Calculated properties

Task: estimate the SevenNet-0 (machine-learned potential) result for iron at the cobalt position in Ta2Co [I4/mcm] (1 in 8).
Answer: substitution energy 0.07 eV

Q: What does optB86b-vdW give for a neutral Si-on-Au antisite (5-fold site) in YAu2Al4Si [P4/nmm] (32-atom cell)?
A: The density of states within about 0.4 eV of the Fermi energy is 0.311 states/eV per atom.

Q: What does HSE12s give for Pt2CuIn [I4/mmm]?
A: The calculated E_g is 0.00 eV.

Task: estimate the PET-MAD-S 1.6+D3(BJ) (machine-learned potential) result for Ca2BiF [P21/c].
Answer: heat of formation -2.29 eV atom⁻¹